DFT results

At the HSE06 level, a (001)-oriented surface of orthorhombic RbKS (space group Pnma, orthorhombic) (9.4-Å-thick slab) shows a theoretical band gap Eg of 2.5 eV. According to r2SCAN-L, Li substituting for Nb in 2H-NbS2 (1 of 8 replaced) (remark: doubtful: it includes the strain energy of another functional's geometry) has a substitution energy of 3.0 eV. According to HSE06, rhombohedral PdAu2Zn2 (space group R-3m, rhombohedral) has an average DOS within approximately ±0.2 eV of the Fermi level of 0.184 states/eV per atom. According to vdW-DF2, a (110)-oriented surface of tetragonal Ba2SrZn (space group P4mm, tetragonal) (5.7-Å-thick slab) has an average DOS within approximately ±0.2 eV of the Fermi level of 1.416 states/eV per atom. At the PBEsol level, Sn substituting for Pb in a sheet of CaPb2O2Cl2 (1 in 10) shows a theoretical max. energy gap near EF of 2.672 eV and a theoretical energy gap between occupied and unoccupied states of 2.672 eV. At the HSE12s level, the (11-20) surface of LuAgTe2 (space group P-3m1) (10.6 Å film) shows a theoretical direct band gap of 1.671 eV. According to HSE06, a (001)-oriented surface of tetragonal YZr4N4 (space group I4/m, tetragonal) (9.1-Å-thick slab) (remark: doubtful: it includes the strain energy of another functional's geometry) has a surface energy σ of 1.5 J/m2. According to r²SCAN, the (100) surface of Sn2Ge3SeTe4 (space group Imm2) (8.4 Å film) has a surface energy σ of 0.2 J/m2. At the rev-vdW-DF2 level, an ultrathin sheet of orthorhombic Sn2Te3 (space group Pnma, orthorhombic) (1 layer thick) shows a vacuum work function of 5.2 eV. At the HSE06 level, trigonal Ta3Nb2C2N3 (space group P3m1, trigonal) shows an average DOS within approximately ±0.4 eV of the Fermi level of 0.362 states/eV per atom. At the r2SCAN+rVV10 level, NiCu3Al2 (space group P3m1) (remark: doubtful: a missing or small moment may come from starting with too little spin, or none) shows an average DOS within approximately ±0.4 eV of the Fermi level of 0.494 states/eV per atom. At the MGGAC level, W substituting for V in Nb2V3Al (space group R-3m) (1 in 12) shows an average DOS within approximately ±0.4 eV of the Fermi level of 0.989 states/eV per atom.